compound, symmetry, case, functional, result
triclinic BeNa2SiTeSe3, P1, -, PET-MAD-S 1.6 (machine-learned potential), heat of formation -0.89 eV per atom
TlRbLi2TeSe, Pm, +3% biaxial strain in the (001) plane, DFT (PBEsol), average volume per atom 28.6 Å^3/atom
Ca2ZnSn, Fm-3m, -, PET-OMat-S (machine-learned potential), average volume per atom 27.1 Å^3/atom
ZrGe2, P6222, -, PET-OMat-S (machine-learned potential), modulus of rigidity (Hill average) 66.34 GPa; aggregate Young's modulus Y (VRH) 164.2 GPa; elastic tensor component C11 187.8 GPa; elastic tensor component C12 31.04 GPa; elastic tensor component C13 66.56 GPa; elastic tensor component C33 259.2 GPa